We ran r2SCAN+rVV10 with HSE06 band edges on the PtSe2/HfS2 vdW heterojunction and found that its conduction band offset (PtSe2 relative to HfS2) is 0.718 eV.
When the In2Se3-tet/PtS2 vdW heterojunction is calculated with r2SCAN+rVV10 with HSE06 band edges, the conduction band offset (In2Se3-tet relative to PtS2) is 0.248 eV.